Calculated properties

TaAl7 (Fm-3m), mercury-on-aluminum substitution (Hg_Al) (next to 10 Al and 2 Ta), 1/56 substitution | r2SCAN meta-GGA | density of states N(E) averaged over approximately E_F ± 0.4 eV: 0.579 states/eV per atom
CaZn2Ga3 (P6/mmm) | DFT-LDA | density of states N(E) averaged over approximately E_F ± 0.4 eV: 0.335 states/eV per atom
NbS (P-3m1) | HSE06 hybrid DFT | density of states N(E) averaged over approximately E_F ± 0.4 eV: 0.479 states/eV per atom
Ti6Ga2P (P-62m), Hf substituting for Ti (12-fold site), 1 in 18 | MS-B86bl | density of states N(E) averaged over approximately E_F ± 0.4 eV: 0.906 states/eV per atom
Nb2Pd9Sb (P4/mmm) | r2SCAN meta-GGA | density of states N(E) averaged over approximately E_F ± 0.4 eV: 0.641 states/eV per atom
MgLa2CBi (P4/mmm) | r²SCAN+SOC | density of states N(E) averaged over approximately E_F ± 0.4 eV: 0.429 states/eV per atom
Ca2Rh3Ni (R-3m) | DFT-LDA | density of states N(E) averaged over approximately E_F ± 0.4 eV: 0.964 states/eV per atom
Co4Pt3Pd (P4/mmm), iron-on-platinum substitution (Fe_Pt) (site 2 of 2), 8.33% Fe substitution | DFT (PBEsol) | density of states N(E) averaged over approximately E_F ± 0.4 eV: 1.146 states/eV per atom | spin polarization near the Fermi level: -57.54 % | total spin magnetic moment of the cell: 37.92 μB | maximum site-projected spin moment: 2.777 μB
Ru2B3 (P63/mmc) | DFT-LDA | density of states N(E) averaged over approximately E_F ± 0.4 eV: 0.218 states/eV per atom
SrAuIn2Ge (I4mm) | N12 | density of states N(E) averaged over approximately E_F ± 0.4 eV: 0.324 states/eV per atom
Ta8RuAlC6 (P-6m2) | r2SCAN meta-GGA | density of states N(E) averaged over approximately E_F ± 0.4 eV: 0.347 states/eV per atom
Sc2CoAl3 (P63/mmc), Ni substituting for Co, 25% Ni | HSE06 hybrid DFT | density of states N(E) averaged over approximately E_F ± 0.4 eV: 0.456 states/eV per atom
Ca2Pt3NiGe4 (P-4m2), neutral Ni-on-Pt antisite (5-fold site), 30-atom cell | r2SCAN meta-GGA | density of states N(E) averaged over approximately E_F ± 0.4 eV: 0.478 states/eV per atom
W5Si3 (C2/c), rhenium-on-tungsten substitution (Re_W) (6-fold site), 1/20 substitution | r2SCAN meta-GGA | density of states N(E) averaged over approximately E_F ± 0.4 eV: 0.580 states/eV per atom
FeCo4Ga3 (R-3m) | r2SCAN meta-GGA | density of states N(E) averaged over approximately E_F ± 0.4 eV: 0.541 states/eV per atom | spin polarization near the Fermi level: -11.31 % | maximum site-projected spin moment: 3.013 μB
ScTiNi (Pnma), tantalum-on-scandium substitution (Ta_Sc), 1/8 substitution | DFT (PBEsol) | density of states N(E) averaged over approximately E_F ± 0.4 eV: 0.870 states/eV per atom
MgPtPdAg (Pmmm), neutral Pt-on-Ag antisite, 32-atom cell | r2SCAN meta-GGA | density of states N(E) averaged over approximately E_F ± 0.4 eV: 0.462 states/eV per atom
Zr3Ti2Ir3 (P63/mcm) | WC | density of states N(E) averaged over approximately E_F ± 0.4 eV: 1.002 states/eV per atom
NbW3Se5Te3 (P3m1), bromine-on-selenium substitution (Br_Se) (site 3 of 5), 1/15 substitution | r2SCAN meta-GGA | density of states N(E) averaged over approximately E_F ± 0.4 eV: 0.408 states/eV per atom
Ca2Zn3GaGe4 (P-4m2), neutral interstitial carbon atom (C_i), supercell size: 30 atoms | r2SCAN meta-GGA | density of states N(E) averaged over approximately E_F ± 0.4 eV: 0.213 states/eV per atom
rock-salt TiN, platinum-on-titanium substitution (Pt_Ti), 1/27 substitution | HSE06 hybrid DFT | density of states N(E) averaged over approximately E_F ± 0.4 eV: 0.282 states/eV per atom
SrIn6Ga2 (P4/mmm), neutral indium-on-strontium antisite (In_Sr), supercell size: 36 atoms | r²SCAN+D3(BJ) | density of states N(E) averaged over approximately E_F ± 0.4 eV: 0.423 states/eV per atom
Mn3Fe6Pt2Pd (Pmm2), Ir substituting for Pt (next to 6 Fe, 6 Mn, 1 Pd and 1 Pt), 1 in 4 | DFT (PBEsol) | density of states N(E) averaged over approximately E_F ± 0.4 eV: 1.013 states/eV per atom | spin polarization near the Fermi level: 3.37 % | total spin magnetic moment of the cell: 49.68 μB | maximum site-projected spin moment: 3.011 μB
PtTiNb2S8 (P3m1), tungsten-on-niobium substitution (W_Nb) (site 2 of 2), 1/8 substitution | HISS | density of states N(E) averaged over approximately E_F ± 0.4 eV: 0.264 states/eV per atom